Within r²SCAN+rVV10+SOC, the (100) facet of tetragonal AuAg2In [No. 119] (6.3 Å film) (remark: doubtful: it includes the strain energy of another functional's geometry) is found to have a specific surface energy of 1.2 J m-2.
A Mn_{V} center in trigonal Zr2VCN2 [No. 156] (1 in 4) was studied in r²SCAN, where its electronic density of states near the Fermi level (within about 0.4 eV) equals 0.281 states/eV per atom, its degree of spin polarisation around E_F equals -0.36 %, its total spin moment per cell equals 4.499 μB and its largest single-site spin moment (m_max) equals 3.047 μB.